{"formula": "rocksalt titanium nitride", "sg": "Fm-3m", "case": "+1% uniaxial strain along [001]", "xc": "DFT (PBEsol)", "remark": "without LO-TO splitting", "highest-frequency Γ mode without LO–TO splitting [cm^-1]": 537}